Calculated properties

Calculations on Chevrel phase LiMo6Se8 (r2SCAN-optimized geometry) with hybrid DFT (HSE06) yield a mean Fermi velocity of 2.14 ×10⁵ m/s.

With RPBE on rescaled r2SCAN geometries, we obtain for CoSi (P213) a bulk density of states at the Fermi level of 0.172 states/(eV atom).

With DFT (r2SCAN), we obtain for a chromium-on-titanium substitution in rutile TiO2 (P42/mnm) a local moment on the Cr atom (charge -1, in its PAW sphere) of 2.56 μB.

With r2SCAN with HSE06 band edges, we obtain for a phosphorus-on-lead substitution in macedonite (PbTiO3) (atoms exchanged with reservoirs of the pure elements) (remark: not checked against measurements) a formation energy with Fermi level in mid gap of 0.67 eV and a most stable charge with Fermi level in mid gap of 1 e.

Calculations on the gas-phase reaction BiH2(vinyl) → BiH3 + C2H2 with ωB97M-V (remark: not checked against measurements; a lower saddle may have been missed) yield an activation enthalpy at 298 K (one step) of 288.7 kJ/mol, a Gibbs energy of activation at 298 K and 1 bar (one step) of 287 kJ/mol, a Gibbs energy of activation at 500 K and 1 bar (one step) of 284 kJ/mol, a Gibbs energy of activation at 700 K and 1 bar (one step) of 281 kJ/mol and an activation entropy at 298 K and 1 bar (one step) of 7 J/(mol K).

Calculations on the gas-phase ion-pair formation e⁻ + SnF2Br → SnFBr⁺ + F⁻ + e⁻ with CCSD(T)//ωB97X-D3(BJ) (remark: not checked against measurements) yield a thermochemical threshold energy at 0 K of 9.63 eV.

Calculations on dissociation of adsorbed AlH2(N(CH3)3) into adsorbed AlH(N(CH3)3) and an adsorbed H atom on the (111) surface of Ir with rev-vdW-DF2 (remark: this method puts whole depositions too far uphill; a bond is so stretched that an adsorbate may be little more than its pieces) yield a reaction energy (each species adsorbed separately) of -0.02 eV.

Calculations on the etch step (*Ge)2(*SiF)SiF + HF(g) → (*Ge)(*SiF)SiF2 + *GeH (HF breaking the Si-Ge back bond; Ge in place of two of the site's Si neighbours) on fluorine-passivated Si(100)-2×1 surface with one fluorine atom on each dimer atom (1.18 nm² surface cell) with rev-vdW-DF2//r2SCAN+rVV10 (remark: r2SCAN+rVV10 missed its lab check on barriers) yield an activation barrier (from the adsorbed state) of 1.37 eV, a transition-state energy (relative to the separated reactants) of 1.03 eV and a reverse barrier of 1.58 eV.